First-principles data

According to DFT-r2SCAN, the (43-73) twin boundary in WC-type TaN (remark: not checked against measurements) has a work of separation per unit area of 4.23 J/m2.